Co21In2B6 (Fm-3m): theory against experiment

Lattice constant a. Measurements give 10.58 Å (Cr23C6 type (tau)). Calculations give 10.58 Å with PBE.